Calculated properties

DFT-r2SCAN run on SiSn in Cm, -1.5% biaxial strain in the (001) plane finished: lattice constant a = 11.52 Å, lattice constant b = 4.172 Å, lattice constant c = 14.38 Å, density = 4.232 g/cm³, mean distance to the nearest neighbour = 2.483 Å, shortest distance from Sn to its first shell of neighbours = 2.503 Å
DFT-HSE06 run on Cs₄CuAuAs₂ in C2/m finished: calculated smallest direct gap = 1.718 eV
WC run on CsLaSTe in R3m finished: calculated smallest direct gap = 2.048 eV
HSEsol run on TiCrP in P6̄2m, +0.8% biaxial strain in the (0001) plane finished: density of states within about 0.2 eV of the Fermi level = 0.308 states/eV per atom, energy relative to the unstrained cell = 2.442 meV/atom, mean in-plane stress, positive in tension = 3.915 GPa
DFT-PBEsol run on Ti₅WV₄ in P4/mmm, at 4 GPa finished: volume = 14 Å³ per atom
DFT-r2SCAN run on Ta₆Mo in I4/mmm finished: density of states within about 0.2 eV of the Fermi level = 1.138 states/eV per atom
DFT-HSE06 run on W₅Ag₃ in Cmm2 finished: calculated band gap = 0.0 eV
DFT-r2SCAN run on Pt₂Al in Pnma, +1% biaxial strain in the (100) plane finished: volume = 15 Å³ per atom